Calculated properties

compound & symmetry & method & remark & result & measured \\
\hline
In4BAs3Sb2 & Cm & r2SCAN & - & density ρ 5.692 g cm⁻³; ⟨d_NN⟩ 2.471 Å; lattice constant a 14.13 Å; b-axis lattice constant 4.231 Å; lattice constant c 10.43 Å; conventional unit cell angle β 118.6 deg & - \\
SrHfPdAs2 & I-4m2 & r2SCAN & - & density ρ 7.560 g cm⁻³; ⟨d_NN⟩ 2.786 Å; lattice constant a 4.126 Å; lattice constant c 13.48 Å; Pd-site bond length averaged over the 8 nearest neighbours 2.776 Å & - \\
Lu3TeS2 & P-3m1 & r2SCAN & - & density ρ 9.107 g cm⁻³; ⟨d_NN⟩ 2.727 Å; lattice constant a 3.938 Å; lattice constant c 9.729 Å; Lu-site bond length averaged over the 6 nearest neighbours 2.802 Å & - \\
La2GdPb9 & P-3m1 & PBEsol & - & density ρ 11.09 g cm⁻³; ⟨d_NN⟩ 3.405 Å; lattice constant a 6.873 Å; lattice constant c 8.417 Å; average distance from Gd to its 12 nearest neighbors 3.417 Å; average distance from La to its 12 nearest neighbors 3.447 Å & - \\
Cr3Al & Fm-3m & r2SCAN & doubtful & density ρ 5.618 g cm⁻³; ⟨d_NN⟩ 2.599 Å; lattice constant a 6.003 Å; Cr-site bond length averaged over the 8 nearest neighbours 2.599 Å & - \\
Ge5Sn & Imm2 & r2SCAN & - & density ρ 5.393 g cm⁻³; ⟨d_NN⟩ 2.486 Å; lattice constant a 4.117 Å; b-axis lattice constant 12.36 Å; lattice constant c 5.835 Å; Sn-site bond length averaged over the 4 nearest neighbours 2.628 Å & - \\
CaGaInS4 & P4/nbm & r2SCAN & - & density ρ 3.595 g cm⁻³; ⟨d_NN⟩ 2.465 Å; lattice constant a 7.258 Å; lattice constant c 6.188 Å; Ca-site bond length averaged over the 8 nearest neighbours 3.126 Å & - \\
LaAl3C3 & P6_3/mmc & r2SCAN & - & density ρ 4.517 g cm⁻³; ⟨d_NN⟩ 2.133 Å; lattice constant a 3.481 Å; lattice constant c 17.93 Å; La-site bond length averaged over the 6 nearest neighbours 2.703 Å & - \\
Ba2CuAl2 & R-3m & r2SCAN & - & density ρ 3.954 g cm⁻³; ⟨d_NN⟩ 2.899 Å; lattice constant a 4.276 Å; lattice constant c 31.21 Å; Cu-site bond length averaged over the 6 nearest neighbours 2.544 Å & - \\
LiKHgTe & F-43m & HSE06 & - & density ρ 5.181 g cm⁻³; ⟨d_NN⟩ 3.390 Å; lattice constant a 7.828 Å; Li-site bond length averaged over the 8 nearest neighbours 3.390 Å & - \\
Hf2N2S & P-3m1 & r2SCAN & - & density ρ 9.808 g cm⁻³; ⟨d_NN⟩ 2.247 Å; lattice constant a 3.569 Å; lattice constant c 6.400 Å; minimum nearest-neighbour distance for Hf 2.108 Å & - \\
BaMgAu2Sn & I-4m2 & r2SCAN & - & density ρ 8.757 g cm⁻³; ⟨d_NN⟩ 2.948 Å; lattice constant a 4.628 Å; lattice constant c 11.94 Å; Ba-site bond length averaged over the 16 nearest neighbours 3.672 Å & - \\
CoIr5 & P4/mmm & r2SCAN & - & density ρ 20.61 g cm⁻³; ⟨d_NN⟩ 2.655 Å; lattice constant a 2.705 Å; lattice constant c 11.23 Å; Ir-site bond length averaged over the 12 nearest neighbours 2.696 Å & - \\
BGaAlP3 & P3m1 & r2SCAN & - & density ρ 3.176 g cm⁻³; ⟨d_NN⟩ 2.165 Å; lattice constant a 3.655 Å; lattice constant c 9.060 Å; B-site bond length averaged over the 4 nearest neighbours 2.138 Å & - \\
ScLiO2 & R-3m & r2SCAN & - & density ρ 2.770 g cm⁻³; ⟨d_NN⟩ 1.859 Å; lattice constant a 3.203 Å; lattice constant c 16.98 Å; Li-site bond length averaged over the 2 nearest neighbours 1.768 Å & - \\
InSeI & C2/m & HSE06+D3 & - & density ρ 4.843 g cm⁻³; ⟨d_NN⟩ 2.645 Å; b-axis lattice constant 4.177 Å; lattice constant c 7.473 Å; conventional unit cell angle β 118.3 deg; In-site bond length averaged over the 4 nearest neighbours 2.654 Å & InSeI (tetragonal, I41/a): density 4.69 g/cm³ (experimental density, not X-ray) \\